r2SCAN+rVV10 predicts that Mo3VSe4Te4 in Pm (-3% uniaxial strain along [010]) has a density of states within about 0.4 eV of the Fermi energy of 0.376 states/eV per atom, a ΔE vs. the undeformed cell of 8.799 meV/atom and a uniaxial stress σ (positive in tension) of -3.782 GPa.
LAK predicts that trigonal C3Si2V in P3m1 (at p = 6 GPa) has a density of states within about 0.4 eV of the Fermi energy of 0.208 states/eV per atom.
vdW-DF-C09 gives orthorhombic Mg2N4PV in Fmm2 a density of states within about 0.4 eV of the Fermi energy of 0.342 states/eV per atom and a maximum atom-resolved spin moment of 1.289 Bohr magnetons.
DFT-r2SCAN gives VMnCo4Ga2 in R-3m (R-3m order with 50% unlike pairs) a density of states within about 0.4 eV of the Fermi energy of 0.566 states/eV per atom, a spin polarisation near the Fermi level of 28.64 %, a maximum atom-resolved spin moment of 3.307 Bohr magnetons and an energy difference ΔE with respect to the R-3m arrangement having 100% dissimilar-atom pairs of 59.65 meV/atom.
DFT-HSE06 gives orthorhombic AsGaInN in Pmm2 a density of states within about 0.4 eV of the Fermi energy of 0.077 states/eV per atom.
DFT (LDA) gives trigonal Mo2Se8TiW in P3m1 ([11-20] axis strained uniaxially by +2.4%) a density of states within about 0.4 eV of the Fermi energy of 0.167 states/eV per atom.
DFT-r2SCAN gives rhombohedral Al8CoMo2Pt in R3 a density of states within about 0.4 eV of the Fermi energy of 0.335 states/eV per atom.
DFT-HSE06 gives V2FePtNi4Pd4 in P1 (remark: doubtful: the cell isn't fully relaxed) a density of states within about 0.4 eV of the Fermi energy of 0.249 states/eV per atom, a spin polarisation near the Fermi level of -3.29 % and a maximum atom-resolved spin moment of 3.624 Bohr magnetons.
rev-vdW-DF2 predicts that GeIn4STe6 in P-3m1 has a density of states within about 0.4 eV of the Fermi energy of 0.380 states/eV per atom.
DFT-PBEsol predicts that TaWO5 in C2/c has a density of states within about 0.4 eV of the Fermi energy of 0.384 states/eV per atom.
AM05 gives monoclinic MnNb2Se4 in C2/m (ISPIN = 1) a density of states within about 0.4 eV of the Fermi energy of 0.893 states/eV per atom.
DFT-r2SCAN gives Ta2MoWSi2C6 in Cm a density of states within about 0.4 eV of the Fermi energy of 0.386 states/eV per atom.
DFT-r2SCAN predicts that Hf5ZrSe8 in P1 has a density of states within about 0.4 eV of the Fermi energy of 0.444 states/eV per atom.
DFT-HSE06 gives tetragonal Cr8N in P42/mnm (lattice parameters set to V8N values) a density of states within about 0.4 eV of the Fermi energy of 0.590 states/eV per atom.
DFT-PBEsol gives monoclinic C5STi6 in C2/m (at p = 3 GPa) a density of states within about 0.4 eV of the Fermi energy of 0.298 states/eV per atom.
DFT-r2SCAN gives rhombohedral Al4C6Ti3 in R-3m (lattice parameters set to Al4Zr3C6 values) a density of states within about 0.4 eV of the Fermi energy of 0.171 states/eV per atom.
v2-sregTM gives rhombohedral BiGe3ScTe6 in R3m (at p = 4 GPa) (remark: doubtful: the average over energy may be far from the value at the Fermi level itself, and can even change the other way) a density of states within about 0.4 eV of the Fermi energy of 0.282 states/eV per atom.
DFT (LDA) predicts that triclinic CN2Nb2W2 in P1 has a density of states within about 0.4 eV of the Fermi energy of 0.348 states/eV per atom.
DFT-HSE06 gives monoclinic Au6Sn5 in C2/c a density of states within about 0.4 eV of the Fermi energy of 0.321 states/eV per atom.
DFT (LDA) gives orthorhombic PuSi in Pnma a density of states within about 0.4 eV of the Fermi energy of 2.946 states/eV per atom, a spin polarisation near the Fermi level of 76.96 % and a maximum atom-resolved spin moment of 5.145 Bohr magnetons.
DFT-HSE06 gives BaLa5Te8 in I-4 a density of states within about 0.4 eV of the Fermi energy of 0.495 states/eV per atom.
DFT-PBEsol gives trigonal HfMo3Se2Te6 in P3m1 ([0001] axis strained uniaxially by -1.2%) a density of states within about 0.4 eV of the Fermi energy of 0.242 states/eV per atom.
mBEEF predicts that monoclinic HfNTi4 in C2/c (+3.6% (010) biaxial strain) has a density of states within about 0.4 eV of the Fermi energy of 0.913 states/eV per atom.
DFT-PBEsol predicts that tetragonal FePdPt4 in P4/mmm (↑↑↓) (remark: doubtful) has a density of states within about 0.4 eV of the Fermi energy of 1.309 states/eV per atom, a maximum atom-resolved spin moment of 2.922 Bohr magnetons and a ΔE vs. the FM-start solution of 93.99 meV per Fe atom.
DFT-PBEsol predicts that orthorhombic Hf2MoN6Nb3 in Amm2 (-3% (001) biaxial strain) has a density of states within about 0.4 eV of the Fermi energy of 0.364 states/eV per atom, a ΔE vs. the undeformed cell of 40.46 meV/atom and a ⟨σ∥⟩ (tension positive) of -20.93 GPa.
DFT-r2SCAN predicts that Si3C2Sn in P3m1 (at 4 GPa) has a density of states within about 0.4 eV of the Fermi energy of 0.112 states/eV per atom.
DFT-HSE06 gives orthorhombic Co6Fe5In in Immm (+1.6% (001) biaxial strain) a density of states within about 0.4 eV of the Fermi energy of 0.171 states/eV per atom, a spin polarisation near the Fermi level of 34.41 % and a maximum atom-resolved spin moment of 3.270 Bohr magnetons.
HSEsol+SOC gives monoclinic As2La8S3Sb3 in C2/m (uniaxial ε_[001] = +1%, ε⊥ = 0) a density of states within about 0.4 eV of the Fermi energy of 0.308 states/eV per atom.
rVV10 predicts that TaNbSe in I4mm has a density of states within about 0.4 eV of the Fermi energy of 0.636 states/eV per atom and an energy difference ΔE with respect to the P4mm arrangement having 54% dissimilar-atom pairs of -15.62 meV/atom.
DFT-r2SCAN gives tetragonal Ag3AuTi4Zn8 in I4/mmm a density of states within about 0.4 eV of the Fermi energy of 0.866 states/eV per atom.
DFT-HSE06 gives Rh6AgAuZn4 in I4/mmm a density of states within about 0.4 eV of the Fermi energy of 0.559 states/eV per atom.
v2-sregTM gives monoclinic CdCu2S3SeSn in Cc a density of states within about 0.4 eV of the Fermi energy of 0.321 states/eV per atom.